Computed values

MnCoB (Fmmm) by r2SCAN → largest local moment 2.86 μB, spontaneous magnetization 0.80 T, absolute DOS spin polarization at E$_F$ 52 %, FM stabilisation energy against the most favourable competing order -25 meV per magnetic atom
Zr$_3$Se (P4$_2$/n) by r²SCAN+D4 → second-highest principal plasma energy divided by the highest 1, α$_{sol}$ (flat surface) 41 %
BiCuTe2 (Pnma) by r2SCAN → clamped-ion dielectric permittivity ε(∞) 19.53
Nb$_2$ZrC$_2$ (Immm) by r2SCAN → line resistivity at 8 nm linewidth and 300 K (square cross-section, r2SCAN with any spin-orbit coupling correction) 21.1 μΩ-cm, Drude relaxation time at 300 K (r2SCAN, with any spin-orbit correction) 16.5 fs, r2SCAN Ziman electron-phonon resistivity at 77 K, SOC-corrected where applicable 1.69 μΩ-cm, r2SCAN plasma energy including any spin-orbit correction 4.10 eV, temperature coefficient of the phonon-limited resistivity at 300 K 0.443 % per K, r2SCAN electrical resistivity anisotropy ratio (max/min, including any SOC correction) 3.60
Ru$_3$V$_2$Si (Cmmm) by r2SCAN → enthalpy of formation -0.52 eV per atom
BeZn$_2$MgO$_4$ (I$\bar{4}$2m) by r2SCAN → bulk modulus B 158 GPa
Ag$_2$BaSiS$_4$ (I222), (011) surface by r2SCAN → surface energy γ 0.48 J/m2
Zn$_5$Dy$_4$Ca (P4/mmm) by r2SCAN → mass density 7.47 g/cm3, energy relative to the most stable decomposition products 4 meV per atom, DOS at E$_F$ 0.88 per eV per atom
τ-Co$_{21}$Zr$_2$B$_6$ by r2SCAN → mass density 8.42 g/cm3, energy relative to the most stable decomposition products 55 meV per atom, cohesive energy (E$_{coh}$) 5.30 eV per atom, DOS at E$_F$ 0.97 per eV per atom
ScBiO$_4$ (P2/c) by Meep, on r²SCAN with the gap of HSE06 → efficiency η of a metalens zone (λ = 365 nm) 23.2 %
orthorhombic bismuth tantalate by r²SCAN+rVV10 → shear modulus of elasticity 48 GPa, Young's modulus E 125 GPa
Mg6Te5Se (C2/m) by HSE06 → magnetization M 0.00 μ_B/atom
CuZn2GaTe4 (I-42m), temperature: 900, carriers: holes, doping: 19 by r2SCAN → best-to-worst-axis S²σ ratio at 900 K from AMSET, at the hole concentration that maximises the best-axis S²σ 1.1, p-type zT_max at 900 K for an assumed κ$_{lat}$ 1.10, DP constant for holes 1.9 eV, ε$_∞$ (AMSET input) 9.4, DC dielectric constant specified in the AMSET settings 11.7, effective phonon energy for polar optical scattering 24 meV
HfSiO$_4$ (hafnium silicate) (I4$_1$/amd) by r2SCAN → lattice thermal conductivity along the most conductive direction at 300 K (BTE, r2SCAN) 22.16 W/(m K)
spinel zinc ferrite, u: 4.0, double counting: following, bands: pbesol, kelvin: 600, wavelength: 633 by PBEsol+DMFT at 600 K with U = 4 eV and no U on the anions, paramagnetic, at long wavelengths → n(ω→0) from DMFT 2.125 [observed: ZnFe2O4 (franklinite, Fd-3m): refractive index = 2.36 (at 671 nm, approximate, Li light, natural mineral)]
Al2GeTe (I-42d) by phonons at Γ and the response to a field (r²SCAN) → DC dielectric constant specified in the AMSET settings 12.4, effective phonon energy for polar optical scattering 35 meV
CdMgSe$_2$ (P$\bar{4}$m2) by r2SCAN → phononic thermal conductivity κ$_{ph}$ parallel to the crystallographic a axis at 300 K from the BTE at the r2SCAN level 8.04 W/(m K), κ$_{ph}$(300 K) parallel to b from the Peierls–Boltzmann equation at the r²SCAN level 8.04 W/(m K), κ$_{ph}$ ∥ c (300 K, BTE, r2SCAN) 6.70 W/(m K), phonon MFP at 50% of cumulative κ$_L$ at 300 K from the Boltzmann transport equation with r2SCAN 85.6 nm, isotopically pure average lattice thermal conductivity at 300 K (r2SCAN, BTE) 7.86 W/(m K), four-phonon contribution to the total scattering rate of heat-carrying phonons at 300 K (r2SCAN) 19.9 %
ZnBa$_2$TeO$_6$ (Fm$\bar{3}$m) by r2SCAN → mass density 6.93 g/cm3, energy relative to the most stable decomposition products -41 meV per atom, cohesive energy (E$_{coh}$) 4.69 eV per atom
ordered chalcopyrite zinc tin phosphide, (110) surface by r²SCAN+rVV10 → surface energy γ 0.96 J/m2
SrSn3Se4 (R-3m) by r²SCAN+rVV10 → shear modulus of elasticity 30 GPa, Young's modulus E 77 GPa
CaGd2O4 (Fd-3m) by r2SCAN → bulk modulus B 114 GPa
HfY$_3$As$_4$ (Cmmm) by r2SCAN → mass density 6.68 g/cm3, energy relative to the most stable decomposition products 12 meV per atom, cohesive energy (E$_{coh}$) 5.41 eV per atom, DOS at E$_F$ 0.21 per eV per atom
AlInMnS$_4$ (R3m) by r²SCAN+rVV10 → calculated Kane energy E$_P$ of the lowest direct interband transition 0.00 eV
GdRbSe$_2$ (R$\bar{3}$m) by r2SCAN → shear modulus of elasticity 24 GPa, Young's modulus E 59 GPa